Computed values

| formula | space group | system | functional | result |
|---|---|---|---|---|
| magnesium boron nitride (Mg3BN3) | P4/mmm | C incorporated on the N sublattice | r2SCAN, against HSE06's band edges | acceptor level above the VBM 0.43 eV; trap depth of the deepest defect level, relative to the nearest band edge 0.43 eV |
| Pd13S2 | P-1 | - | DFT-r2SCAN | crystal density 10.42 g/cc; energy relative to competing phases 41 meV per atom; cohesive energy Ec 4.05 eV per atom; density of states at the Fermi energy 0.57 per eV per atom |